{"compound": "intermediate in the aqueous oxidation of the Si-As bond of SiF3-AsH2 (a cluster model of arsenic-doped silicon) by peracetic acid", "system": "3 further explicit waters, etchant at 1 mol/L, multistep oxidation; at this point: adduct", "method": "B3LYP-D4/C-PCM", "length of the Si–As bond to the leaving group [angstrom]": 2.391, "silicon–oxygen distance in the new bond [angstrom]": 1.811, "angle θ between the newly formed bond and the bond to the leaving group (LG) [°]": 86}